LAK with a full core hole on r2SCAN geometries run on amorphous In-Ga-Zn oxide (In:Ga:Zn = 3:2:1), O atom (neighbours In at 2.23 Å (which has 5 O), In at 2.24 Å (6 O), In at 2.28 Å (6 O), In at 2.33 Å (5 O)), defect-free, quenched sample 1, 1 eV broadening, energy scale calibrated to ZnO's measured peak (remark: such values missed their lab check; a learned potential made the glass) finished: O K-edge absorption threshold (taken at a cross-section of 0.25 Mb) = 530.89 eV, center of gravity of the O K-edge absorption from 528 to 548 eV = 537.75 eV, 1st peak energy in O K-XANES (of 3 peaks) = 532.6 eV, absorption peak position E_peak at the O K edge (peak 2 of 3) = 537.5 eV, energy of the 3rd of 3 peaks in the O K-edge XAS spectrum = 544.4 eV
r2SCAN with a full core hole run on amorphous indium gallium oxide with an atomic In:Ga ratio of 1:5, O atom (neighbours Ga at 1.82 Å (which has 4 O), Ga at 1.92 Å (5 O), Ga at 2.02 Å (5 O)), quenched sample no. 8, free of defects, convolved with a 1 eV broadening function, energies calibrated on the observed peak of ZnO (remark: such values missed their lab check; a learned potential made the glass) finished: O K-edge absorption threshold (taken at a cross-section of 0.25 Mb) = 532.53 eV, center of gravity of the O K-edge absorption from 528 to 548 eV = 539.05 eV, 1st peak energy in O K-XANES (of 3 peaks) = 534.2 eV, absorption peak position E_peak at the O K edge (peak 2 of 3) = 539.7 eV, energy of the 3rd of 3 peaks in the O K-edge XAS spectrum = 546.3 eV